Simulation summary

| Crystal | System | Functional | Remark | Formation energy at the most stable site in charge state +2 [eV] | Formation energy at the most stable site in charge state 0 [eV] |
|---|---|---|---|---|---|
| an O vacancy in amorphous In-Ga-Zn oxide (In:Ga:Zn = 1:3:2) | mean over samples, Fermi level at the conduction band minimum, against ½O2 | DFT-HSE06 | a learned potential made the glass; not checked against measurements | 2.78 | 2.55 |